Calculations on SnAgF<sub>3</sub> (R3c) with r2SCAN+rVV10 yield a net magnetization of 0.00 Bohr magnetons per atom. Calculations on Pt5GaP (P4/mmm) with r2SCAN meta-GGA yield a net magnetization of 0.00 Bohr magnetons per atom. Calculations on Hg<sub>3</sub>K<sub>2</sub>Rb (Cmcm) with r2SCAN+rVV10 yield a net magnetization of 0.00 Bohr magnetons per atom. With r2SCAN meta-GGA, we obtain for ZnCsCl<sub>3</sub> (Amm2) a net magnetization of 0.00 Bohr magnetons per atom. Calculations on Al<sub>3</sub>Ni<sub>2</sub>Li (P-3m1) with r2SCAN meta-GGA yield a net magnetization of 0.00 Bohr magnetons per atom. Calculations on TaThN<sub>3</sub> (Pm-3m) with r2SCAN+rVV10 yield a net magnetization of 0.00 Bohr magnetons per atom. With r2SCAN meta-GGA, we obtain for SnLi<sub>2</sub>Ge<sub>2</sub> (P4/mbm) a net magnetization of 0.00 Bohr magnetons per atom. Calculations on ThLa<sub>3</sub> (Pmmm) with r2SCAN meta-GGA yield a net magnetization of 0.00 Bohr magnetons per atom. Calculations on HgMg<sub>3</sub> (P6<sub>3</sub>/mmc) with r2SCAN+rVV10 yield a net magnetization of 0.00 Bohr magnetons per atom. Calculations on Pa<sub>3</sub>P<sub>4</sub> (I-43d) with r2SCAN meta-GGA (remark: the magnetic order is undecided) yield a net magnetization of 0.00 Bohr magnetons per atom. With r2SCAN meta-GGA, we obtain for BaCO<sub>3</sub> (R3m) a net magnetization of 0.00 Bohr magnetons per atom. With r2SCAN meta-GGA, we obtain for BaRa<sub>3</sub>N<sub>4</sub>H<sub>4</sub> (I4mm) a net magnetization of 0.00 Bohr magnetons per atom. Calculations on MgCaNa<sub>2</sub>F<sub>6</sub> (P2<sub>1</sub>/c) with r2SCAN meta-GGA yield a net magnetization of 0.00 Bohr magnetons per atom. With r2SCAN+rVV10, we obtain for Bi<sub>2</sub>PbAgRb<sub>4</sub> (Pma2) a net magnetization of 0.00 Bohr magnetons per atom. Calculations on Si<sub>17</sub>N<sub>21</sub> (C2/m) with r2SCAN meta-GGA yield a net magnetization of 0.00 Bohr magnetons per atom. Calculations on Ba5Ga (P4/mmm) with r2SCAN meta-GGA yield a net magnetization of 0.01 Bohr magnetons per atom. Calculations on AlLa<sub>2</sub>Si<sub>2</sub> (Immm) with DFT (PBEsol) yield a net magnetization of 0.00 Bohr magnetons per atom. With r2SCAN meta-GGA, we obtain for Y2HgS4 (Fd-3m) a net magnetization of 0.00 Bohr magnetons per atom. Calculations on Sn<sub>7</sub>Ru<sub>3</sub> (Im-3m) with r2SCAN meta-GGA yield a net magnetization of 0.00 Bohr magnetons per atom. With r2SCAN meta-GGA, we obtain for V<sub>2</sub>Zn<sub>2</sub>BaO<sub>8</sub> (P-3) a net magnetization of 0.00 Bohr magnetons per atom. Calculations on Pd<sub>2</sub>NaS<sub>3</sub> (P-3m1) with r2SCAN+rVV10 yield a net magnetization of 0.00 Bohr magnetons per atom. With r2SCAN+D4, we obtain for Ga<sub>2</sub>BiTe<sub>2</sub> (P-3m1) a net magnetization of 0.00 Bohr magnetons per atom. Calculations on Tl<sub>3</sub>Au<sub>3</sub>As<sub>2</sub> (R-3m) with r2SCAN+rVV10 yield a net magnetization of 0.00 Bohr magnetons per atom. With HSE06 hybrid DFT, we obtain for Cu<sub>3</sub>SbS<sub>4</sub> (P-43m) a net magnetization of 0.00 Bohr magnetons per atom. Calculations on KSbBr2F2 (P2/c) with r2SCAN+rVV10 yield a net magnetization of 0.00 Bohr magnetons per atom. With r2SCAN meta-GGA, we obtain for AlBaKF<sub>6</sub> (P6<sub>3</sub>mc) a net magnetization of 0.00 Bohr magnetons per atom. Calculations on Be<sub>2</sub>OsSi<sub>2</sub> (R-3m) with r2SCAN meta-GGA yield a net magnetization of 0.00 Bohr magnetons per atom. With r2SCAN+rVV10, we obtain for PbBrCl (P4/nmm) a net magnetization of 0.00 Bohr magnetons per atom. With r2SCAN+rVV10, we obtain for CaAuAs (P63/mmc) a net magnetization of 0.00 Bohr magnetons per atom. Calculations on AlRuNaH<sub>6</sub> (F-43m) with r2SCAN meta-GGA yield a net magnetization of 0.00 Bohr magnetons per atom. With r2SCAN meta-GGA, we obtain for LuCsO<sub>2</sub> (P6<sub>3</sub>mc) a net magnetization of 0.00 Bohr magnetons per atom. Calculations on LiNbSi2 (I4/mmm) with r2SCAN meta-GGA yield a net magnetization of 0.00 Bohr magnetons per atom.